According to r²SCAN, the bound P–vacancy pair, with the vacancy on the Ti site, in TiN (Fm3̄m) (phosphorus with 3 N in its first coordination shell) has a shortest P-N distance of 1.76 Å and a distance of P from the nearest ideal Ti site (a vacated one) of 0.35 Å.